Compound  Case  Theory  Remark  Segregation energy at the most stable site, relative to a substitutional site in bulk Cu (negative = favorable segregation) [eV]
Al solute at the Σ3 (112)[1-10] STGB in fcc Cu  1 solute atom per 0.63 nm²  RPBE  the same calculation in r2SCAN missed its lab check  -0.05